Simulation summary

| Compound | Space group | Case | Theory | Density of states within about 0.4 eV of the Fermi level [states/eV per atom] |
|---|---|---|---|---|
| ditantalum silicide (Ta$_2$Si) | I4/mcm, No. 140 | Zn$_\text{Ta}$ defect, on 1 of 16 sublattice sites | PBEsol | 0.560 |